{"compound": "low-cristobalite SiO₂(101) carrying 4.9 single (Q³) SiOH groups per 100 Å²", "system": "reaction O-B(OMe)2* + H2O → O-B(OH)(OMe)* + MeOH (co-reactant's ligand exchange; following O-H* + B(OMe)3 → O-B(OMe)2* + MeOH; the grafted B is bonded to one O of the surface), lateral cell size 1.63 nm²", "method": "r2SCAN+rVV10", "ΔE_ZPE for the forward barrier from the adsorbed state [eV]": -0.12, "ΔZPE (separated reactants → transition state) [eV]": 0.00, "ΔZPE_ads (pre-reaction state) [eV]": 0.11, "reaction zero-point energy change ΔZPE (infinitely separated reactants to infinitely separated products) [eV]": 0.06}